First-principles data

Within DFT-r2SCAN, the CsLa(SO4)2(10-2) surface [P21/c, no. 14] (terminated by O over O, O and SO) is found to have an O surface-atom displacement along the outward normal, referenced to the slab center of 0.04 Å.